- wurtzite gallium nitride [P6_3mc], (In(Ga)–Ca(Ga)) defect complex, charge 0, spin 1/2, about C1 symmetry, nucleus: Ga with 4 N at 1.93 to 1.95 Å, 4.66 Å from the atom with the most spin: DD-PBE0 on HSE06 geometries quadrupole coupling eQVzz/h of ⁶⁹Ga -5.43 MHz, net spin on the atom (in its Voronoi cell) 0.004 electrons